compound, space group, case, method, remark, result
VRuAg2, P4/nmm, -, rev-vdW-DF2, -, calculated VBM–CBM gap 0.00 eV
orthorhombic Cs2LiBi, Cmcm, "neutral interstitial lithium (Li_i), vs. pure elements, 32 atoms/cell", DFT-LDA, doubtful: it includes the strain energy of another functional's geometry, defect formation enthalpy ΔHf 0.64 eV
TiPt2Ga, Pmmn, "neutral Ga vacancy, 32-atom cell", r²SCAN, -, mean outward relaxation of the nearest neighbours around the defect -0.059 angstrom; largest displacement of a host atom 0.203 angstrom
trigonal HfZrO, P3m1, -, HISS+SOC, -, volume per atom 15.5 Å³/atom